First-principles data

At the HSE06 level, In on Si's site near the interface of SiO2 on Si0.75Ge0.25(001) strained to Si (d_int = 3.5 Å (in Si0.75Ge0.25, from interface #1)) (remark: one site in one model; one charge is only metastable; this method missed its lab check) shows a transition level above valence band of Si0.75Ge0.25 (0/-1) of -0.05 eV.